formula & space group & case & measured & functional & remark & result \\
\hline
CoIr$_4$ (110) surface & I4/m, tetragonal & thickness t = 12.6 Å & - & HSE06 & - & electronic DOS in a window of about ±0.2 eV centered on the Fermi energy 0.553 states/eV per atom; spin polarisation of the electronic states near the Fermi level -11.44 %; largest local spin magnetic moment μ$_{spin}$ 2.328 μB \\
RhTeCl & C2/m, monoclinic & freestanding sheet, 1L nanosheet & - & PBEsol+DMFT & - & largest lasting magnetic moment of any d shell in the paramagnetic regime 0.034 μB; largest instantaneous d-shell magnetic moment 1.147 μB \\
InCuLu & P31m, trigonal & substitutional Ca on the Lu site, substituted fraction x = 1/9 & - & MACE-MPA-0 (machine-learned potential) & - & energy of substitution 0.42 eV \\
GaPd$_{14}$Cr & P4/mmm, tetragonal & neutral B in an interstitial position, 32-atom supercell & - & r2SCAN & - & electronic DOS in a window of about ±0.4 eV centered on the Fermi energy 1.035 states/eV per atom; spin polarisation of the electronic states near the Fermi level 19.10 %; largest local spin magnetic moment μ$_{spin}$ 3.374 μB \\
Au$_5$Pt$_4$ (110) surface & I4/mmm, tetragonal & thickness t = 18.1 Å & - & PBEsol & - & surface energy σ 1.94 J/m² \\
AlSb & P42/mnm & (100) surface, 18.7 Å film & AlSb (cubic, F-43m): electron affinity 3.6 eV & PBEsol & - & electron affinity 4.75 eV \\
Sn6Si3Ge & R3m & - & - & PBEsol & - & E$_{form}$ 0.11 eV per atom \\
BaAl2Te4 & P4/nbm & (100) surface, 4.2 Å film & - & GW (G₀W₀@PBEsol) & - & calculated band gap 4.17 eV \\
Sn$_3$Nb$_2$S$_{10}$ & C2/m, monoclinic & - & - & PET-MAD-S 1.6+D3(BJ) (machine-learned potential) & without LO-TO splitting & highest phonon wavenumber at q = 0 (without LO–TO splitting) 362 cm^-1 \\
CuNi$_2$Co$_4$ & P3m1, trigonal & - & - & r2SCAN & - & E$_{form}$ 0.01 eV per atom \\
Zn$_2$Pt$_3$Ti$_2$ (0001) surface & R$\bar{3}$m, rhombohedral & thickness t = 19.9 Å & - & optPBE-vdW & - & E$_{vac}$ − E$_F$ 4.56 eV \\
MoZrGe (100) surface & Pnma, orthorhombic & thickness t = 7.0 Å & - & HSE06 & doubtful: it includes the strain energy of another functional's geometry & surface energy σ 2.88 J/m² \\